Simulation summary

Compound & Case & Method & Remark & Segregation energy from an interstitial site in bulk Al (negative if bound) [eV] \\
\hline
H solute atom at the [1-10]-axis Σ11 symmetric tilt CSL boundary on the (113) plane of fcc Al & most stable interstitial site, one solute atom per 0.93 nm² & DFT (r2SCAN) & this method missed its lab check & -0.24 \\